DFT results

formula	space group	theory	volume [Å³/atom]
GST124 (GeSb₂Te₄)	I4̄m2	PBEsol	30.7